{"compound": "a-SiO2 (4.1 OH/nm²)", "system": "bis(ethylcyclopentadienyl)ruthenium adsorbed on a full inhibitor layer of tris(dimethylamino)(methyl)silane (bound by SiMe(NMe2)3 + H* → SiC5H15N2* + C2H7N; 1.4 per nm²), less one molecule per cell,, 1.45 nm² cell", "method": "optB88-vdW//r2SCAN+rVV10", "remark": "not checked against measurements; one patch of a glass that a learned potential made; the slab has a lower form", "energy change on adsorption of the intact molecule (negative if bound) [eV]": -1.45}